Compound & Space group & System & Theory & Remark & Result \\
\hline
Li1 Na1 O6 Ta2 & Cmmm & - & PBEsol & - & mean atomic volume 11.6 Å^3/atom \\
Ge1 O6 Sn1 Zn2 & R3 & ε_biax = +2.4% in the (0001) plane, all other strains zero & LDA & - & ⟨σ∥⟩ (tension positive) 11.07 GPa \\
ordered Al0.5In0.5As & P-3m1 & under 2 GPa & LDA & - & electronic DOS in a window of about ±0.2 eV centered on the Fermi energy 0.452 states/eV per atom \\
ordered Si0.625Ge0.375 & P-43m & (110) plane strained biaxially by -1% & PBEsol & - & ρ_calc 3.607 g cm⁻³; mean distance to the closest neighbouring atom 2.361 Å; d_min(Ge–first shell) 2.378 Å; maximum first-shell bond length around germanium 2.389 Å; perpendicular strain ε⊥ along the (110) normal 0.523 % \\
Al3 Cu1 In2 O8 & Cm & (001) plane strained biaxially by +0.8% & LDA & - & magnetic moment per atom 0.01 μB/atom \\
silver cobalt oxide & R-3m & - & PBEsol & without LO-TO splitting & maximum zone-center phonon frequency (no LO-TO splitting) 540 cm⁻¹ \\
B1 Br1 N2 Sr2 & R-3m & (0001) plane strained biaxially by -2% & PBEsol & without LO-TO splitting & maximum zone-center phonon frequency (no LO-TO splitting) 1743 cm⁻¹ \\
Ge3Si & P3m1 & - & PBEsol & - & lattice parameter a 3.960 Å; cell length c 13.05 Å; ρ_calc 4.609 g cm⁻³; mean distance to the closest neighbouring atom 2.425 Å; d_min(Si–first shell) 2.416 Å; maximum first-shell bond length around silicon 2.422 Å \\
tetragonal spinel ZnV2O4 & - & [110] axis strained by +2.4%, remaining dimensions unchanged & PBE & - & mean distance to the closest neighbouring atom 1.999 Å; d_min(V–first shell) 2.023 Å; maximum first-shell bond length around vanadium 2.052 Å \\
PbZn4Se5 & I4/mmm & at 3 GPa & PBE & - & lattice parameter a 3.938 Å; cell length c 26.87 Å; ρ_calc 6.882 g cm⁻³; mean distance to the closest neighbouring atom 2.602 Å; d_min(Pb–first shell) 2.785 Å; maximum first-shell bond length around lead 2.906 Å \\
Bi2 Ge2 Te5 & Cm & [100] axis strained by +2.25%, remaining dimensions unchanged & r2SCAN & - & mean distance to the closest neighbouring atom 2.852 Å; d_min(Bi–first shell) 2.930 Å; maximum first-shell bond length around bismuth 3.506 Å \\
PbSnSeTe & P4/mmm & at 2 GPa & PBEsol & - & mean atomic volume 29.0 Å^3/atom \\
Al1 Cd2 Ru1 & Pm & using the NiCd2Al cell parameters & PBEsol & - & mean distance to the closest neighbouring atom 2.594 Å; mean distance between the ruthenium site and the 10 closest atoms 2.708 Å \\
Hf3WO8 & Cmmm & -0.5% biaxial strain in the (001) plane & PET-MAD-S 1.6 (machine-learned potential) & - & mean atomic volume 12.2 Å^3/atom \\
ordered Cd0.5Hg0.5Te & R3m & - & revPBE+D3 & doubtful: so small a gap may close between the k-points & computed VBM–CBM gap 0.08 eV \\
As1 In4 P1 Sb2 & Pm & - & PET-OMat-S (machine-learned potential) & - & mean atomic volume 32.0 Å^3/atom \\